Computed values

Formula & Theory & Remark & Result \\
\hline
free-standing hexagonal BN monolayer with one B atom replaced by Zn & HSE06 & depends on the cell's size; not checked against measurements & formation energy when neutral (from hcp Zn and α-B) 7.15 eV \\
Mo vacancy–H adatom complex in freestanding monolayer 2H-MoS$_2$ & r2SCAN+rVV10 & a lower bound, as the guest's own compounds aren't counted; not checked against measurements & E^f(q = 0) at the Mo-rich limit, H chemical potential set by gaseous H$_2$ 6.80 eV; E^f(q = 0) at the S-rich limit, H chemical potential set by gaseous H$_2$ 4.02 eV \\